DFT results

According to HSE06 ΔSCF on r²SCAN+rVV10 geometries, a surface Al atom (bonded to 3 O and H; 0.4 Å above the adsorbate-free surface's top heavy atom) beside intact adsorbed SiH3Cl on bare α-Al2O3(0001) (coverage 0.73 per nm²) (remark: its lab check passed, but had no case like this; partly dissociated, with a bond stretched by over 18%; its calibration, in a metal, may not carry over; at best metastable, as a reacted form is lower; a bond of the surface opens) has a core-level Al 2p3/2 binding energy (from the vacuum level of the adsorbate-free surface, calibrated to one measured line) of 79.02 eV.
According to r²SCAN ΔSCF on r²SCAN+rVV10 geometries, a surface Al atom (bonded to 8 Al, and to F of the adsorbate; 0.3 Å above the adsorbate-free surface's top heavy atom; one of 2 alike) beside reacted MoF6 (split into F4Mo (on Al) and 2 × F (on Al)) on bare Al(111) (coverage 0.91 per nm²) (remark: its lab check passed, but had no case like this; other products may be lower) has a core-level Al 2p3/2 binding energy (from the Fermi level, calibrated to one measured line) of 72.86 eV, a core-level Al 2p3/2 binding-energy shift (relative to the substrate's own line) of 0.21 eV, an initial-state part of the Al 2p3/2 shift (relative to the substrate's own line) of -0.07 eV and a final-state (screening) part of the Al 2p3/2 shift (relative to the substrate's own line) of 0.28 eV.
According to r²SCAN ΔSCF on r²SCAN+rVV10 geometries, an Al atom (in CH3AlCl2; bonded to C and 2 Cl, and to 2 Si and 2 Ti of the surface) of reacted AlMeCl2 (inserted into a surface bond) on bare (001) surface of C54-TiSi2 (surface concentration Γ = 0.64 nm⁻²) (remark: its lab check passed, but had no case like this; the thin slab distorts; the surface is metastable, as it has a lower form; its calibration, in a metal, may not carry over; other products may be lower) has a core-level Al 2p3/2 binding energy (from the Fermi level, calibrated to one measured line) of 74.18 eV.
According to PBEsol ΔSCF on r²SCAN+rVV10 geometries, an Al atom (in C2H6Al; bonded to 2 C, and to 5 Cu of the surface) of the adsorbed product of the step AlMe3 → AlMe2* + Me* on bare Cu(110) (coverage 0.93 per nm²) (remark: its lab check passed, but had no case like this; its calibration, in a metal, may not carry over; the product may have lower forms) has a core-level Al 2p3/2 binding energy (from the Fermi level, calibrated to one measured line) of 72.64 eV.